When Si-site Sc complexed with Si-site As in 4H-SiC (at the h site of Si and the k site of Si, spin moment 1 μB in charge state +1 and 0 μB in charge state 0) is calculated with DD-r2SCAN, the ΔQ in the one-dimensional configuration coordinate diagram (+1/0) is 1.09 amu^½ Å and the peak atomic displacement for the +1/0 charge-state pair is 0.13 angstrom.